DFT results

TcNi2 (space group Immm) by r²SCAN → magnetic moment 0.00 μB per atom
LaHI2 (space group P63/mmc) by HSE06+D3 → magnetic moment 0.00 μB per atom